Co₃Si₂ [P3̄m1, no. 164] / DFT (PBEsol) / average DOS within approximately ±0.4 eV of the Fermi level: 0.499 states/eV per atom
ZrAsS [C2/m, no. 12], neutral S monovacancy, 30-atom cell / r2SCAN+SOC / average DOS within approximately ±0.4 eV of the Fermi level: 0.212 states/eV per atom
HfTa₃N₆ [P2₁/m, no. 11], C substitutional on N (site 6 of 6), 1 in 24 / r2SCAN+SOC / average DOS within approximately ±0.4 eV of the Fermi level: 0.151 states/eV per atom
ordered Hf₄.₅Ti₀.₅In [P4/mmm, no. 123], Ta substitutional on Hf (site 2 of 4), 1 in 18 / HSE06 hybrid DFT / average DOS within approximately ±0.4 eV of the Fermi level: 0.793 states/eV per atom
AgInS₂ [Pmn2₁, no. 31] / HSE06 hybrid DFT / average DOS within approximately ±0.4 eV of the Fermi level: 0.026 states/eV per atom
Mo₃Ir [Pm3̄n, no. 223], In substitutional on Ir, 1 in 8 / DFT (PBEsol) / average DOS within approximately ±0.4 eV of the Fermi level: 1.007 states/eV per atom
Ca₅Cu₂Cd [Fmmm, no. 69], Al substitutional on Cd, 1 in 4 / r2SCAN meta-GGA / average DOS within approximately ±0.4 eV of the Fermi level: 0.651 states/eV per atom
ZrNb₂MoS₈ [P3m1, no. 156], neutral Mo antisite on the S site (site 4 of 8), 36-atom cell / HSE06 hybrid DFT (remark: doubtful: a label or description may not fit the structure that was computed) / average DOS within approximately ±0.4 eV of the Fermi level: 0.218 states/eV per atom / spin polarization near the Fermi level: 29.90 % / cell spin magnetic moment: 1.52 μ_B / maximum local spin moment: 1.990 μ_B